vacancy-ordered double perovskite cesium tellurium chloride(111) surface [Fm-3m], 12.1 Å film; DFT-PBEsol; surface energy 0.06 J/m2